DFT results

DFT (r2SCAN) predicts that Ra4La2RuSbO12 (space group R-3m) has a magnetization M of 0.00 μB/atom.

r²SCAN+rVV10 gives Rb2NpSnTe4 (space group P2/m) a magnetization M of 0.00 μB/atom.

r²SCAN+U predicts that MgFeP2O7 (space group P-1) has a magnetization M of 0.00 μB/atom.

r²SCAN+rVV10 gives Li2Tl2PaSe4 (space group C2/m) a magnetization M of 0.00 μB/atom.